DFT results

When CaH6IrNa (F-43m) (at 300 K) is calculated with DFT-r2SCAN, the heat-capacity-weighted mean anharmonic linewidth relative to frequency (%) is 1.2.